Simulation summary

reaction Si(OH)3-Si(SiH3)3 + HF (Si-Si cleavage, aqueous, Si cluster model), 3 extra explicit H2O, [etchant] = 1 M, associative pathway by ωB97M-V/SMD//B3LYP-D4 (remark: this method missed its lab check) => G_rel of the reactant complex (RC) at 25 °C, with the infinitely separated reactants set to zero 17.2 kJ/mol, ΔG_TS1 relative to the sum of the isolated reactants (Si–F bond making, T = 25 °C) 51.5 kJ/mol, G_rel of the 1st intermediate (adduct, T = 25 °C, referenced to separated reactants) 48.1 kJ/mol, free energy of the Si–Si cleavage transition state TS2 at 25 °C relative to the reactants at infinite separation 51.9 kJ/mol, G_rel of intermediate 2 after bond scission and attachment of a new group to the center (25 °C, reference: separated reactants) 29.5 kJ/mol, relative Gibbs energy of the post-reaction complex (25 °C, separated reactants as zero) -99.9 kJ/mol